Simulation summary

Mg$_2$HfPt$_3$ (space group #164), neutral Pt$_\text{Hf}$ center, 36-atom supercell, elemental reference states / DFT-r2SCAN / E$_f$ 2.01 eV
LiCaSb (space group Pnma), Ni substituting for Li, 1 in 8 / vdW-DF (remark: doubtful: it includes the strain energy of another functional's geometry) / substitutional energy 1.76 eV
Pt$_2$Al$_3$ (space group #164), Zn$_\text{Pt}$ center, sublattice concentration 1/18 / OFR2 / average DOS within approximately ±0.4 eV of the Fermi level 0.176 states/eV per atom
Zr$_2$Sn (space group #140), neutral V$_\text{Sn}$ center, 24-atom host supercell / DFT-HSE06 / average DOS within approximately ±0.4 eV of the Fermi level 0.474 states/eV per atom
Ti4TaV3C4 (space group R3m), Zr substituting for Ti (site 2 of 2), 1 in 8 / OFR2 / average DOS within approximately ±0.4 eV of the Fermi level 0.784 states/eV per atom
ordered Sr$_{1.5}$Ca$_{0.5}$Zn(110) surface (space group #123), film 8.2 angstroms in thickness / DFT-r2SCAN (remark: doubtful) / average DOS within approximately ±0.2 eV of the Fermi level 0.940 states/eV per atom
CrGe(10$\bar{1}$0) surface (space group #191), film 14.3 angstroms in thickness / DFT-PBEsol / average DOS within approximately ±0.2 eV of the Fermi level 0.803 states/eV per atom
InGaSe2 (space group Pmm2), Ge substituting for Ga (site 2 of 2), 1 in 8 / DFT (LDA) / calculated highest occupied to lowest unoccupied eigenvalue gap 0.000 eV
Zr$_3$Pt$_3$ZnAl$_2$ (space group #38) / r²SCAN+SOC (remark: doubtful: it includes the strain energy of another functional's geometry) / ΔH$_f$ -1.07 eV per atom
TiSnPt$_2$Se$_8$ (space group #2) / TM / average DOS within approximately ±0.4 eV of the Fermi level 0.250 states/eV per atom
Sc$_3$GeTe$_2$(001) surface (space group #70), film 18.0 angstroms in thickness / DFT-PBEsol / γ$_{surf}$ 1.41 J m⁻²
Ti$_2$MoCo$_9$ (space group #160), neutral V$_\text{Co}$ center (site 2 of 3), 36-atom host supercell / DFT (LDA) / average DOS within approximately ±0.4 eV of the Fermi level 1.374 states/eV per atom / spin polarization ratio near the Fermi energy -5.47 % / total spin moment m$_s$ of the cell 2.588 μB / largest single-site spin moment (m$_{max}$) 0.364 μB
Sc2Se3 (space group C2/c), neutral Sc vacancy (site 1 of 2), 30-atom cell, Se-rich / PET-OMat-S (machine-learned potential) / E$_f$ 2.24 eV
Mg$_2$B (space group #164) / PET-OMat-S (machine-learned potential) / B$_0$ 61 GPa
Ti2AlN (space group R3m) / DFT-HSE06 / average DOS within approximately ±0.4 eV of the Fermi level 0.341 states/eV per atom
MgCdZnO3 (space group P63mc), neutral Cd vacancy, 48-atom cell / DFT-r2SCAN (remark: doubtful: the moment doesn't fit the electron count, so bands are partly filled on this k-mesh) / total spin moment m$_s$ of the cell 1.749 μB / largest single-site spin moment (m$_{max}$) 0.462 μB